Computed values

Compound  Space group  System  Theory  Remark  Calculated gap between filled and empty levels [eV]
CaCo2P2  P3221  Rh substituting for Co (site 2 of 2), 1 in 12  GAM  doubtful: the k-points may have missed a band edge, or a crossing of bands  0.035
PbTe  Cmcm  substitutional Bi impurity at the Te site, on 1 of 16 sublattice sites  optB88-vdW  -  0.000